DFT results

Formula; Space group; System; Method; Remark; Heat of formation [eV per atom]
LaCuAuGe₂; No. 119; -; vdW-DF-cx; -; -0.57
Mg₂Ni₃Si; No. 166; -; PET-OMat-S (machine-learned potential); -; -0.46
ZnTaNbSb3; I212121; -; PET-OMat-S (machine-learned potential); -; -0.15
NbMoW₂Ru₄Co₈; No. 107; -; r²SCAN; -; 0.08
SrPbH₆; No. 148; -; LDA; doubtful; -0.04
Cr₃RuAl₄; No. 123; -; mBEEF; -; -0.35
Hg₂ZnO₃; No. 36; -; rMS-RPBEl; -; -0.41
Al₄RuCo₄Ni; No. 123; -; PET-OMat-S (machine-learned potential); -; -0.43
ordered Ba₀.₅Sr₀.₅PtSn₃; No. 38; -; r²SCAN; -; -0.69
Li₂BeSi; No. 216; -; PBEsol; -; -0.18
ordered Hf₀.₇₅Zr₀.₂₅S₁.₂₅Se₀.₇₅; No. 156; -; PET-OMAD-S+D3(BJ) (machine-learned potential); -; -1.56
ordered In₀.₅Al₀.₅S; No. 12; -; LDA; doubtful: it includes the strain energy of another functional's geometry; -0.89
Cs2PbClI3; Immm; -; HSE06; -; -1.45
LiSc₄Ir₂; No. 166; -; rVV10; doubtful: it includes the strain energy of another functional's geometry; -0.69
MoAl₈; No. 139; -; HSE06; -; -0.06
Ir3Ge; Pm-3m; -; MS2; -; 0.02
Mg₄PdAg₂; No. 166; -; HSE06; -; -0.34
Ca₅Cd₄Al; No. 123; -; r²SCAN; -; -0.34
MnFe2Ga; P4/mmm; -; LDA; -; -0.06
HfBi; No. 198; -; PET-OMAD-S (machine-learned potential); -; -0.26
Co₄Ga; No. 87; ferromagnetic; r²SCAN; doubtful; -0.07
CoIrHf3Si4; Cm; -; PET-OMat-S (machine-learned potential); -; -0.77
MnFeCo2Pb2; Pmc21; -; PBEsol; -; 0.43
VW₂Pd₁₂; No. 87; -; PBEsol; -; -0.16